compound  symmetry  theory  wavelength (dip in reflectance) [nm]  reflectance (dip in reflectance) [%]
VMoP2  #164  r2SCAN  460  47
TbPdSb  #194  r2SCAN  410  38
ordered MoTe1.5Se0.5  #6  r2SCAN+rVV10  720  35
HfTa2Rh5  #55  r2SCAN  490  52
LaPd6Zn  #123  r2SCAN  530  48
Zr6SnSb2  #189  r2SCAN  470  34
Y3PdAl5  P-62m  r2SCAN  400  46
Ca2Zn5Al3  #115  r2SCAN  530  56